{"compound": "tetragonal BaO3Ti", "space_group": "P4mm, No. 99", "system": "V_O× center (2-fold site), calculated in a cell of 40 atoms", "method": "PBE", "remark": "doubtful: the moment doesn't fit the electron count, so bands are partly filled on this k-mesh", "total magnetic moment per cell [μB]": 1.448, "largest on-site spin moment [μB]": 0.133}
{"compound": "CO6Si2", "space_group": "C2, No. 5", "system": "N_O center (site 1 of 3), 16.7% N substitution", "method": "r2SCAN", "total magnetic moment per cell [μB]": 1, "largest on-site spin moment [μB]": 0.428}
{"compound": "BiCl2CuS", "space_group": "Cmcm, No. 63", "system": "Bi_i× center, calculated in a cell of 30 atoms", "method": "LDA", "remark": "doubtful", "total magnetic moment per cell [μB]": 0.000, "largest on-site spin moment [μB]": 0.000}
{"compound": "Bi2Te2Se", "system": "neutral Bi-on-Te antisite in a sheet, under -1% of biaxial strain in its plane, 35-atom cell", "method": "LDA", "remark": "doubtful: the moment doesn't fit the electron count, so bands are partly filled on this k-mesh", "total magnetic moment per cell [μB]": 0.866, "largest on-site spin moment [μB]": 0.182}
{"compound": "monoclinic GaAlO3", "space_group": "C2/m", "system": "Ti substituting for Ga, 16.7% Ti", "method": "PBEsol", "total magnetic moment per cell [μB]": 0.957, "largest on-site spin moment [μB]": 0.804}
{"compound": "HgMnO3", "space_group": "Pm-3m, No. 221", "system": "Hg_Mn× center, calculated in a cell of 40 atoms", "method": "PBE+U", "total magnetic moment per cell [μB]": 22.55, "largest on-site spin moment [μB]": 2.939}
{"compound": "HfO4Zr", "space_group": "I41/a, No. 88", "system": "Cu_Zr center, substituted fraction x = 1/4", "method": "PBEsol", "total magnetic moment per cell [μB]": 1, "largest on-site spin moment [μB]": 0.334}
{"compound": "In3Al2P5", "space_group": "Imm2", "system": "neutral Al vacancy, 30-atom cell", "method": "PBE", "remark": "doubtful: the moment doesn't fit the electron count, so bands are partly filled on this k-mesh", "total magnetic moment per cell [μB]": 1.336, "largest on-site spin moment [μB]": 0.192}
{"compound": "zinc-blende BP", "space_group": "F-43m", "system": "O substituting for P, 1 in 27", "method": "PBEsol", "total magnetic moment per cell [μB]": 0.924, "largest on-site spin moment [μB]": 0.237}
{"compound": "AlGaInPSb2", "space_group": "P21, No. 4", "system": "Ni_Ga center, substituted fraction x = 1/4", "method": "r2SCAN", "remark": "doubtful: the moment doesn't fit the electron count, so bands are partly filled on this k-mesh", "total magnetic moment per cell [μB]": 1.554, "largest on-site spin moment [μB]": 0.776}
{"compound": "AlGaInSb3", "space_group": "P3m1, No. 156", "system": "V_Sb× center (next to 1 Al and 3 In), calculated in a cell of 24 atoms", "method": "r2SCAN", "remark": "doubtful: the moment doesn't fit the electron count, so bands are partly filled on this k-mesh", "total magnetic moment per cell [μB]": 0.693, "largest on-site spin moment [μB]": 0.069}
{"compound": "vacancy-ordered double perovskite Br6Rb2Sn", "system": "Te_Br center, 4.17% Te substitution", "method": "revPBE", "total magnetic moment per cell [μB]": 1, "largest on-site spin moment [μB]": 0.827}
{"compound": "MnMoO4", "space_group": "P2/c, No. 13", "system": "Li_i× center, calculated in a cell of 24 atoms", "method": "PBE", "remark": "not the ground state", "total magnetic moment per cell [μB]": 10.97, "largest on-site spin moment [μB]": 2.717}
{"compound": "α-quartz SiO2", "space_group": "P3221", "system": "N substituting for O, 1 in 18", "method": "PBEsol+D3(BJ)", "total magnetic moment per cell [μB]": 1, "largest on-site spin moment [μB]": 0.283}
{"compound": "B6P5As", "space_group": "Cm", "system": "neutral P vacancy (site 4 of 5), 36-atom cell", "method": "r2SCAN", "total magnetic moment per cell [μB]": 1.001, "largest on-site spin moment [μB]": 0.193}
{"compound": "GeN4Si2", "space_group": "Cc, No. 9", "system": "N_i× center, calculated in a cell of 28 atoms", "method": "WC", "total magnetic moment per cell [μB]": 1, "largest on-site spin moment [μB]": 0.169}
{"compound": "AlInSb2", "space_group": "Cm, No. 8", "system": "V_Sb× center (site 2 of 6), calculated in a cell of 36 atoms", "method": "PBE", "remark": "doubtful", "total magnetic moment per cell [μB]": 0.210, "largest on-site spin moment [μB]": 0.012}
{"compound": "InNbO4", "space_group": "P2/c, No. 13", "system": "W_Nb center, substituted fraction x = 1/4", "method": "MS2", "total magnetic moment per cell [μB]": 1, "largest on-site spin moment [μB]": 0.593}
{"compound": "Al2As5Ga2In", "space_group": "Cm, No. 8", "system": "V_Al× center (site 1 of 2), calculated in a cell of 30 atoms", "method": "PBEsol", "remark": "doubtful: the moment doesn't fit the electron count, so bands are partly filled on this k-mesh", "total magnetic moment per cell [μB]": 0.557, "largest on-site spin moment [μB]": 0.083}
{"compound": "Br3Cl3Cs2Ge2", "space_group": "Cm, No. 8", "system": "V_Cl× center (1-fold site), calculated in a cell of 30 atoms", "method": "PBE", "total magnetic moment per cell [μB]": 1, "largest on-site spin moment [μB]": 0.160}
{"compound": "Al3As6Ga2In", "space_group": "Pm, No. 6", "system": "V_As× center (site 5 of 6), calculated in a cell of 24 atoms", "method": "PBEsol", "remark": "doubtful", "total magnetic moment per cell [μB]": 0.168, "largest on-site spin moment [μB]": 0.020}
{"compound": "Ga4SSe2Te", "space_group": "P3m1, No. 156", "system": "Ge_Ga center (site 2 of 4), substituted fraction x = 1/16", "method": "PBE+D3(BJ)", "remark": "doubtful: the moment doesn't fit the electron count, so bands are partly filled on this k-mesh", "total magnetic moment per cell [μB]": 0.556, "largest on-site spin moment [μB]": 0.076}
{"compound": "AlInN2", "space_group": "P3m1, No. 156", "system": "Zn_Al center (site 2 of 2), substituted fraction x = 1/8", "method": "PBEsol", "remark": "doubtful", "total magnetic moment per cell [μB]": 0.367, "largest on-site spin moment [μB]": 0.062}
{"compound": "orthorhombic InO4V", "system": "Sn_In center, 25% Sn substitution", "method": "PBEsol", "remark": "doubtful", "total magnetic moment per cell [μB]": 0.018, "largest on-site spin moment [μB]": 0.002}
{"compound": "rutile GeO2", "space_group": "P42/mnm, No. 136", "system": "P_O center, substituted fraction x = 1/16", "method": "PBEsol", "total magnetic moment per cell [μB]": 0.999, "largest on-site spin moment [μB]": 0.392}
{"compound": "O6Pb2TiZr", "space_group": "Amm2, No. 38", "system": "N_O center (next to 2 Zr), 16.7% N substitution", "method": "PW91", "total magnetic moment per cell [μB]": 0.982, "largest on-site spin moment [μB]": 0.681}
{"compound": "AlBi2FeO6", "space_group": "R3, No. 146", "system": "V_O× center (3-fold site), calculated in a cell of 30 atoms", "method": "PBE", "total magnetic moment per cell [μB]": 13, "largest on-site spin moment [μB]": 3.783}
{"compound": "rocksalt OZn", "system": "Au_Zn center, substituted fraction x = 1/16", "method": "PBEsol", "total magnetic moment per cell [μB]": 0.968, "largest on-site spin moment [μB]": 0.439}
{"compound": "Al5BN6", "space_group": "R3, No. 146", "system": "V_Al× center (site 2 of 3), calculated in a cell of 48 atoms", "method": "PBE", "total magnetic moment per cell [μB]": 3.001, "largest on-site spin moment [μB]": 0.478}
{"compound": "BiLi2NbO6", "space_group": "R3, No. 146", "system": "Mo_Nb center, substituted fraction x = 1/4", "method": "PBE", "remark": "doubtful: the moment doesn't fit the electron count, so bands are partly filled on this k-mesh", "total magnetic moment per cell [μB]": 0.554, "largest on-site spin moment [μB]": 0.033}
{"compound": "ThOSe", "space_group": "P4/nmm", "system": "neutral Se vacancy, 24-atom cell", "method": "LDA", "remark": "doubtful", "total magnetic moment per cell [μB]": 0.252, "largest on-site spin moment [μB]": 0.017}
{"compound": "O4SiSn", "space_group": "C2221, No. 20", "system": "P_O center (site 1 of 2), 6.25% P substitution", "method": "PBE", "total magnetic moment per cell [μB]": 1, "largest on-site spin moment [μB]": 0.929}